Calculated properties

* LiAgF2 in R-3m: DFT-LDA volume 10.3 Å³ per atom
* Ge3C5 in P-43m: GGA-PBEsol min. optical phonon freq. at Γ (imag. as negative) 223.5 cm-1, relative permittivity εr (electronic contribution, averaged over directions) 8.428, directionally averaged long-wavelength refractive index 2.903, optical birefringence (extraordinary minus ordinary) 0.000
* HfNbN2 in P3m1: WC density of electronic states g(E) within roughly 0.2 eV on either side of the Fermi level 0.696 states/eV per atom, average band velocity magnitude at EF 2.751 10⁵ m/s
* SnSi5C6 in P3m1: SevenNet-l3i5 (machine-learned potential) K0 208 GPa
* NaTaO3 (sodium tantalum oxide) in R3c: optB88-vdW computed Eg (direct) 2.834 eV; vs lab value: NaTaO3 (perovskite, Pnma): band gap 4.0 eV (approximate)
* W4Mo3 in Fmm2: GGA-PBEsol maximum distance from Mo to its first-shell neighbors 2.725 Å
* AgS in C2/c, (001)-plane biaxial strain: -2.4%, cell clamped out of plane: DFT-LDA computed bandgap 0.00 eV
* MgCd3Zn2Te6 in P3m1: SevenNet-l3i5+D3(BJ) (machine-learned potential) K0 41 GPa
* InAlO3 in R32: PW91 average electron effective mass 0.27 m_e
* Ge4SnC3 in P3m1: PET-OMat-S (machine-learned potential) min. optical phonon freq. at Γ (imag. as negative) 58.22 cm-1
* LiMnAs in P4/nmm: GGA-PBEsol net magnetization 0.52 μ_B/atom
* LaTiO3 (lanthanum titanium trioxide) in P3m1: DFT-LDA density of electronic states g(E) within roughly 0.2 eV on either side of the Fermi level 0.636 states/eV per atom, DOS spin polarization near EF 70.48 %, maximum spin magnetic moment on a single atom 0.725 μB; vs lab value: LaTiO3 (orthorhombic, Pnma): ordered moment 0.45 μB (for Ti, 10 K)
* half-Heusler MgCuBi in F-43m, +2.25% biaxial strain in the (110) plane: GGA-PBEsol (remark: without LO-TO splitting) highest Γ-point phonon frequency 194 cm-1
* GaAlBSb3 in C2221: GGA-PBE ρ_calc 5.128 g cm⁻³, average distance from each atom to its closest neighbor 2.445 Å, unit-cell parameter a 5.942 Å, b 17.54 Å, c lattice constant 5.877 Å, avg. 1NN shell distance (Sb site) 2.334 Å
* WMoO6 in Cmm2: GGA-PBE (remark: doubtful) average distance from each atom to its closest neighbor 1.784 Å
* Pd2Te2SeS in P3m1, ordering with P3m1 symmetry, 25% of pairs unlike: PET-OMat-S (machine-learned potential) (remark: doubtful: it includes the strain energy of another functional's geometry) energy per atom referenced to the P3m1-ordered phase with 50% unlike pairs 28.82 meV per atom